•N≡Ga3 dangling bond with an added F, near the interface of Si$_{3}$N$_{4}$ on polar-face GaN, 1.0 Å into the GaN from interface 2, the N face, (000-1), of GaN against Si3N4 / r²SCAN (remark: one site in one model; a lower structure may be missing; the passivant doesn't stay bonded at the defect; the defect moves or rebonds away from this site; a nearby site is lower; a lower state of another sort isn't counted; its depth differs with its charge; the same calculation in HSE06 missed its lab check) / thermodynamic charge transition level ε(0/-1) referenced to the GaN valence band maximum 0.26 eV
α-cristobalite SiO$_{2}$(101) slab with 4.9 single Si–OH groups per square nanometer of surface, reaction O-InMe2* + tBuOH → O-InMe(OtBu)* + CH4 (co-reactant's ligand exchange; following O-H* + InMe3 → O-InMe2* + CH4; the grafted In is bonded to one O and one OH of the surface), 1.63 nm² cell / rev-vdW-DF2//r2SCAN+rVV10 (remark: not checked against measurements) / binding energy of the reactant to the surface (negative if bound) -0.96 eV / energy of the separated products relative to the separated reactants -1.04 eV / ΔE (separated reactants → adsorbed products, before desorption) -1.19 eV / energy change on desorption of the product molecule (adsorbed → gas) 0.15 eV
bare α-Al2O3(0001), surface Al atom (bonded to 3 O, and to F of the adsorbate; 0.2 Å above the adsorbate-free surface's top heavy atom) beside intact adsorbed CH2F2, coverage 0.73 per nm² / r2SCAN ΔSCF on r2SCAN+rVV10 geometries (remark: its lab check passed, but had no case like this) / XPS chemical shift of Al 2p3/2 from the substrate component 0.27 eV / initial-state contribution to the Al 2p3/2 core-level shift relative to the substrate peak -0.24 eV / final-state contribution to the Al 2p3/2 core-level shift relative to the substrate peak 0.51 eV
a Si dangling bond (backed by three N) with added OH near the interface of Si3N4 on the polar faces of Al0.25Ga0.75N, 1.0 Å into the amorphous Si3N4 from interface 2, the N face, (000-1), of Al0.25Ga0.75N against Si3N4 / HSE06 (remark: one site in one model; shallow levels aren't counted; a lower structure may be missing) / lowest-energy charge state over the entire Al$_{0.25}$Ga$_{0.75}$N bandgap 0.00 e
CH2C(CH2)NH adsorbed on Al/Cu-terminated η2-CuAl(001) (axes b < c < a) / optB88-vdW//rev-vdW-DF2 (remark: the same calculation in rev-vdW-DF2 missed its lab check) / formation energy (gas-phase references: CH$_{4}$, NH$_{3}$, H$_{2}$) 1.39 eV
reaction Ir(C2H4)2(Cp)* → Ir(C2H4)2* + (Cp)* on Ir(111) precovered with 5.6 CO per nm², 1.61 nm² cell / harmonic transition-state theory on r2SCAN+rVV10//rev-vdW-DF2 (remark: the same calculation in rev-vdW-DF2 missed its lab check on clean surfaces' barriers; any barrier to entering the layer is left out; DFT didn't follow the whole path; may be too fast, as any rise to the separated fragments isn't counted) / log10(reaction probability per collision from the gas) at 300 °C, site blocking by the layer ignored -1.3
bare tungsten (110) substrate, band of the skeletal bend at CH bonded to two C and two W (mixed with the W-C stretch of CH bonded to two C and W; one mode per cell) at the reacting site after the step RuCp2 → Ru(C5H5)* + C5H5*, 1.1 nm² cell / rev-vdW-DF2 (remark: not checked against measurements; the product may have lower forms) / integrated IR absorption intensity per cell, polarised along the surface normal 0.0 km/mol
cubic BP [F$\bar{4}$3m], gallium on the phosphorus sublattice at the B-core 30° Shockley partial dislocation, Burgers vector 1/6⟨112⟩, line along ⟨110⟩, glide plane (111), core structure: glide set, with its core atoms paired along the line, one defect per 12.8 Å of line / r²SCAN (remark: this method missed its lab check in Si) / E$_{b}$ to the dislocation (E$_{b}$ > 0 attractive), E$_{F}$ − E$_{VBM}$ = 0.15 eV 1.19 eV / E$_{b}$ to the dislocation (E$_{b}$ > 0 attractive), E$_{F}$ − E$_{VBM}$ = 1.15 eV 0.41 eV
orthorhombic ZrSi$_{2}$ [Cmcm], unsupported 0.73-nm-thick nanosheet with (001) faces, made, 4 atomic layers, 300 K, current along [1-10] / PBEsol + non-self-consistent spin-orbit coupling on rescaled r2SCAN geometries (remark: not checked against measurements) / ballistic conductance per unit width for a Fermi level shift of -0.2 eV 4.42 G₀/nm / ballistic conductance per unit width for a Fermi level shift of -0.1 eV 4.88 G₀/nm / ballistic conductance per unit width for a Fermi level shift of +0.1 eV 4.42 G₀/nm / ballistic conductance per unit width for a Fermi level shift of +0.2 eV 3.96 G₀/nm
rhombohedral LiNbO$_{3}$ [R3c], LiNbO3-type structure, in compression along [0001], other stresses relaxed / r²SCAN (remark: past the first instability in r2SCAN) / relative volume change at 16% compressive strain -8.2 %
Si-O bond-breaking step in wet etching of low-k OSG (modeled by the Si(OSiH$_{3}$)$_{2}$(CH$_{3}$)-OSiH$_{3}$ cluster) by H$_{3}$PO$_{4}$ plus H$_{3}$O⁺ in water, 3 further explicit waters, etchant at 1 mol/L, its parts already together, direct path with no adduct / r2SCAN-D4/SMD//B3LYP-D4 (remark: this method missed its lab check; the change with temperature is unreliable) / log10 of the pseudo-first-order Eyring rate constant per bond in s⁻¹ at 80 °C and 1 mol/L preassociated etchant -0.9 / log10 of the pseudo-first-order Eyring rate constant per bond in s⁻¹ at 160 °C and 1 mol/L preassociated etchant -0.3
wurtzite AlN, B-N pair ($\mathrm{B_{Al}}$–$\mathrm{N_{i}}$), charge +2, spin 1/2, about Cs symmetry, nucleus: Al with 4 N at 1.85 to 1.94 Å, 2.74 Å from the atom with the most spin, mean of 2 alike / PBEsol on HSE06 geometries / quadrupole coupling constant C$_{Q}$(²⁷Al) 8.21 MHz / integrated spin magnetization in the atom's Voronoi volume 0.020 electrons
bare Ru(0001), ordered monolayer of the phosphonic acid C7H9O3P (R-PO(OH)2 → RPO3H* + ½ H2, R = benzyl), 4.54 molecules per nm², 2 per cell / optB88-vdW on rev-vdW-DF2 geometries (remark: not checked against measurements; noisy by about 0.05 eV) / work function of the unfunctionalized surface 5.32 eV
rhombohedral Al$_{5}$Mo [R$\bar{3}$c], O-vacancy pair ($\mathrm{O_{i}}$–$\mathrm{V_{Al}}$), vacancy on the 18e Al site / PBEsol + defect scattering theory (remark: not checked against measurements) / isotropic average of the dilute-limit defect resistivity per at.% 31.7 μΩ cm per at.%
interstitial H near the a-HfO$_{2}$/a-Al$_{2}$O$_{3}$ interface, 5.8 Å into the amorphous HfO2 from interface 1, bonded to 1 O at charge +1, bonded to 3 Hf at charge -1, Fermi level at the VBM of amorphous HfO2, against H2 molecules / r²SCAN (remark: one site in one model; the H stays a proton, with its electrons on the stack's own atoms; not checked against measurements) / formation energy for a defect charge of 0 1.43 eV
amorphous indium-gallium oxide (1:2 In:Ga), In atom (neighbours O at 2.05, 2.11, 2.18 and 2.23 Å; H at 1.71 Å; nearest metal Ga at 3.21 Å; 1.71 Å from the defect) at an O vacancy holding one H (charge -1; as H on metal; the missing O was bonded to 2 In and 1 Ga; nearest metals In at 1.6 Å, Ga at 1.8 Å, In at 2.5 Å, Ga at 3.1 Å and Ga at 3.3 Å) / r2SCAN ΔSCF (remark: not checked against measurements; a learned potential made the glass; metals trap two of the electrons, and in HSE06 such forms are almost never as stable as charge +1; without the cell's charged background, about 0.2 eV higher per unit of positive charge) / In 3d core-level binding energy shift relative to the In average in the defect-free film -0.65 eV
amorphous In-Ga-Zn oxide (In:Ga:Zn = 2:1:2), O atom (bonded to 1 In and 3 Zn; 3.29 Å from the defect) at an O vacancy holding one H (charge +1; as H on metal; the missing O was bonded to 1 In, 1 Ga and 1 Zn; nearest metals Ga at 1.9 Å, Zn at 2.2 Å, Zn at 2.7 Å, In at 3.0 Å and Ga at 3.7 Å) / r²SCAN (remark: such values missed their lab check; a learned potential made the glass) / nuclear quadrupole coupling constant C_Q of ¹⁷O -2.89 MHz / quadrupolar asymmetry parameter η$_{Q}$ 0.33
the reaction Ni(dmap)2* → Ni(CH3N(CH3)CH2C(CH3)O)(dmap)* + H* on Ni/Si-terminated NiSi(111) precovered with 7.8 Ni per nm², 1.54 nm² cell, dmap: 1-dimethylamino-2-propoxide / optB88-vdW//rev-vdW-DF2 (remark: the same calculation in rev-vdW-DF2 missed its lab check on clean surfaces' barriers; the barrier may be too high, as the path starts above the reactants' lowest state) / activation energy from the adsorbed reactant 1.31 eV / saddle-point energy with respect to the gaseous reactant -2.16 eV
gas-phase dissociative ionization e⁻ + Ga(NMe2) → Ga + NMe2⁺ (rearranged) + 2 e⁻ / PBE0-D3(BJ)//ωB97X-D3(BJ) (remark: not checked against measurements) / thermodynamic energy threshold E$_{thr}$ at 0 K 8.89 eV
monoclinic ZrO$_{2}$ [P2$_{1}$/c], N-Nb pair (NO–NbZr), charge +1, spin 1/2, on the O site with 3 Zr at a mean 2.09 Å, about C1 symmetry, nucleus: Zr with 6 O at 2.06 to 2.25 Å and 1 N at 2.19 Å, 2.19 Å from the atom with the most spin / DD-PBE0 on HSE06 geometries (remark: hardly checked against measurements for such a metal; this charge is never the stable one; the isotropic part is numerically unsure by about 3 MHz; the isotropic part lacks core polarization) / ⁹¹Zr Fermi contact term A$_{iso}$ 11.1 MHz
hydroxylated monoclinic HfO$_{2}$ ($\bar{1}$11) with terminal and bridging OH densities of 2.3 and 2.3 nm⁻² respectively, reaction OH* + EtOH → OEt* + H2O (surface group's replacement), 1.31 nm² cell / r2SCAN+rVV10 (remark: not checked against measurements; the barrier may be largely the molecule's release from another site; the saddle covers only part of the step) / E$_{a}$ (from the adsorbed state) 0.38 eV / ΔE‡ relative to separated reactants -1.14 eV / reverse barrier height measured from the adsorbed product state 0.09 eV / overall barrier height including desorption, max(E$_{j}$ − E$_{i}$) over all states i and later states j 1.45 eV
trigonal W$_{2}$C [P$\bar{3}$1m], $\mathrm{F_{i}}$ diffusion, in the fastest direction, within the (001) plane / r2SCAN+rVV10 + harmonic transition-state theory on rescaled r2SCAN geometries and vibrations (remark: not checked against measurements; most of the impurity would be trapped at vacancies, so a measured diffusivity would be lower; reaching this path from the most stable site may cost more) / log₁₀ D (D in m²/s) at 100 °C -24.8 / log₁₀ D (D in m²/s) at 400 °C -16.7 / log₁₀ D (D in m²/s) at 800 °C -13.0 / apparent activation energy of the diffusion coefficient at 400 °C 1.35 eV / log₁₀[D₀/(m² s⁻¹)] at 400 °C -6.6
cubic BN, Mg-vacancy pair (MgB–VB), charge -1, spin 1/2, about C1 symmetry, nucleus: B with 4 N at 1.53 to 1.58 Å, 1.53 Å from the atom with the most spin / PBEsol on HSE06 geometries (remark: the ground state is unsure) / isotropic ¹¹B hyperfine coupling constant -10.1 MHz / b(¹¹B) (A∥ = a + 2b) 2.30 MHz / e²qQ/h for ¹¹B -0.48 MHz / integrated spin magnetization in the atom's Voronoi volume 0.003 electrons
Si diffusion along the coincidence interface of Rh(111) with N-terminated TiN(111), matched at 16:13 surface cells, rotated by 13.9°, TiN strained by -0.4% and -0.4% / r²SCAN (remark: this method missed its lab check; an idealized interface) / E$_{m}$ of the substitutional Si–Rh vacancy pair along [$\bar{1}$01] 1.40 eV / E$_{m}$ of the substitutional Si–Rh vacancy pair along [1$\bar{2}$1] 1.40 eV